Compound, Symmetry, Case, Method, Result
Cr2MnGe, #129, -, r2SCAN, volume per atom 16 Å3/atom
ScFe2GeC, Cmcm, -, PBEsol, E_form -0.4 eV atom⁻¹
Ca2TiVN4, #99, "double counting: fixed, bands: pbesol, kelvin: 600", "PBEsol+DMFT at 600 K with a fixed double counting, paramagnetic", "charge gap of the paramagnetic DMFT solution 0.0 eV; DMFT mass enhancement 3.15; DMFT-calculated electronic heat capacity coefficient per f.u. 26.4 mJ/(mol K²); largest long-time local moment (z component, paramagnetic DMFT) 0.78 Bohr magnetons; maximum instantaneous local moment along a single axis (DMFT) 1.69 Bohr magnetons"
Li3Ba2EuBi3, #193, -, r2SCAN+rVV10, volume per atom 31 Å3/atom